Computed values

At the DFT-PBEsol level, SrBaMg4Sb4 in P2/m shows a hole mass (harmonic mean over directions) of 0.225 m_e, a shear modulus (Hill average) of 26.34 GPa, a Young's modulus (Hill average) of 64.81 GPa, a Poisson's ratio (Hill average) of 0.230 and a longitudinal speed of sound in a polycrystal of 4.139 km/s. At the DFT-PBEsol level, monoclinic VTa₃O₁₀ in #6 shows a hole mass (harmonic mean over directions) of 3.343 m_e. According to LDA (VWN), hexagonal ordered W₀.₅Mo₀.₅SeTe in #187 has a hole mass (harmonic mean over directions) of 0.627 m_e. At the DFT-PBE level, trigonal ordered Cd₀.₅Mg₀.₅S₀.₅Se₀.₅ in #156 shows a hole mass (harmonic mean over directions) of 0.444 m_e. According to DFT (LDA), tetragonal TiHf₂SiO₈ in #119 (+1% biaxial strain in the (001) plane) has a hole mass (harmonic mean over directions) of 3.442 m_e, an energy relative to the unstrained cell of 2.632 meV/atom and a mean in-plane stress, positive in tension of 3.984 GPa. At the GLLB-SC level, orthorhombic ordered Hf₀.₇₅Zr₀.₂₅O₂ in #38 (remark: doubtful) shows a hole mass (harmonic mean over directions) of 1.200 m_e. According to DFT-PBEsol, a two-dimensional crystal of HfSSe (+3.2% uniaxial strain along a shortest lattice vector, other dimensions held) has a hole mass (harmonic mean over directions) of 0.195 m_e, an energy relative to the unstrained cell of 8.863 meV/atom and a uniaxial stress, positive in tension of 2.299 N/m. According to GLLB-SC, Pb3Zn3TeS2Se3 in P31m has a hole mass (harmonic mean over directions) of 0.717 m_e.